Computed values

When nickel-vacancy-assisted migration of nickel-site germanium in fcc Ni (path: the lowest for long-range travel) is calculated with RPBE (remark: this method missed its lab check), the migration barrier at a hydrostatic volume change of -1.5% is 1.102 eV, the migration barrier at a hydrostatic volume change of +1.5% is 1.034 eV, the migration barrier at -2% biaxial strain in the (111) plane in the most favourable orientation is 1.104 eV, the migration barrier at +2% biaxial strain in the (111) plane in the most favourable orientation is 0.982 eV, the migration barrier at -1% strain under uniaxial stress along [100] in the most favourable orientation is 1.040 eV and the migration barrier at +1% strain under uniaxial stress along [100] in the most favourable orientation is 0.996 eV.
We ran optB88-vdW//rev-vdW-DF2 on Mo(N(CH3)2)3 adsorbed on Si-terminated tetragonal MoSi2(112) precovered with 1.2 N(CH3)2 per nm² (cell cross-section 1.65 nm^2) (remark: the same calculation in rev-vdW-DF2 missed its lab check on clean surfaces) and found that its formation energy (against Mo(s), CH4(g), NH3(g) and H2(g)) is 2.66 eV and its change in adsorption energy from the clean surface (positive if weaker) is -0.12 eV.
When vacancy-compensated Y-doped Pca2₁ ZrO2, Y on 12.5% of cation sites and vacancies on 3.12% of O sites (coherent with the (001) plane of the polar phase at 0% biaxial strain, in its own most stable orientation, one SQS supercell (Zr28Y4O62)) is calculated with r2SCAN+rVV10, the effective coordination number of Y is 6.8, the mean bond length of Y is 2.297 Å, the effective coordination number of Zr is 6.5, the mean bond length of Zr is 2.137 Å, the effective coordination number of O is 3.3 and the mean bond length of O is 2.149 Å.
We ran binary-encounter-Bethe (BEB) theory on G0W0 levels//ωB97X-D3(BJ) on gaseous C2Cl4 (name: tetrachloroethylene) (remark: this method missed its lab check) and found that its peak total electron-impact ionization cross section is 16.9 Å².